{"compound": "hydroxylated wurtzite ZnO(0001) surface with 5.6 OH per nm² in bridge sites", "system": "surface Zn atom (bonded to 3 O, and to N of the adsorbate; 1.2 Å below the adsorbate-free surface's top heavy atom) beside the adsorbed product of the step O-H* + SnMe(NMe2)3 → O-SnMe(NMe2)2* + HNMe2, adsorbed at an areal density of 0.92/nm²", "method": "PBEsol ΔSCF on r2SCAN+rVV10 geometries", "remark": "its lab check passed, but had no case like this; the slab has an unscreened polarization field; the slab's own field lowers the top's lines by roughly 0.2 eV against the substrate's; the product may have lower forms", "core-level Zn 2p3/2 binding-energy shift (relative to the substrate's own line) [eV]": 0.01}